Computed values

When scandium antimonide (Sc2Sb) [P4/nmm, #129] is calculated with DFT-r2SCAN, the G-modulus is 47 GPa and the Young's modulus E is 117 GPa.